Calculated properties

Formula & Space group & System & Method & Remark & Result \\
\hline
BaP$_{2}$Pd$_{8}$ & C2/m, no. 12 & - & MACE-MPA-0 (machine-learned potential) & - & Hill shear modulus 33.39 GPa; Hill-averaged Young's modulus 91.05 GPa; Poisson's ratio (Voigt–Reuss–Hill average) 0.364; longitudinal sound speed in the polycrystalline material 4.111 km/s; polycrystalline transverse sound velocity 1.903 km/s; elastic-constant Debye temperature T$_{D}$ 247.2 K \\
MgNi$_{2}$Zr (010) surface & Amm2, no. 38 & film 10.1 angstroms in thickness & DFT-LDA & - & mean density of states in a window of roughly ±0.2 eV centred on E$_{F}$ 0.815 states/eV per atom \\
AlMn & Pm-3m, no. 221 & point defect $\mathrm{Cu_{Mn}}$, site fraction 1/16 & GGA-PBEsol & - & mean density of states in a window of roughly ±0.4 eV centred on E$_{F}$ 0.951 states/eV per atom; near-E$_{F}$ spin polarization -69.64 %; net μ$_{spin}$ per cell 27.02 Bohr magnetons; maximum local spin moment 2.224 Bohr magnetons \\
Ca$_{3}$N$_{3}$W & P6$_{3}$/m, no. 176 & - & r²SCAN & without LO-TO splitting & top zone-centre optical mode 858 cm-1 \\